DFT results

An F atom (bonded to C; one of 2 alike) of intact adsorbed CHF3 on a-HfO2 (6.7 F/nm²) (adsorbed at an areal density of 0.84/nm²) was studied in r2SCAN+rVV10 (remark: one small patch, and a learned potential made the glass; the surface is metastable, as it has a lower form), where its r(F-C) equals 1.32 Å and its z − z(top heavy atom of the adsorbate-free surface) equals 0.1 Å.